Compound, Symmetry, Case, Theory, Transverse strain perpendicular to the loading direction and to [2-1-10] at 10.5% tensile strain [%], Transverse strain perpendicular to the loading direction and to [2-1-10] at 11.1% tensile strain [%], Transverse strain perpendicular to the loading direction and to [2-1-10] at 11.4% tensile strain [%], Transverse strain perpendicular to the loading direction and to [2-1-10] at 11.8% tensile strain [%], Transverse strain perpendicular to the loading direction and to [2-1-10] at 12.5% tensile strain [%], Transverse strain perpendicular to the loading direction and to [2-1-10] at 15% tensile strain [%]
Ru, #194, "ordered substitutional alloy with Re occupying 1/16 of the Ru sites, Ru15Re (P-6m2), uncharged cell, stretched in the [0001] direction with all other strains free to relax", r2SCAN, -1.8, -1.8, -1.9, -2.0, -2.1, -2.6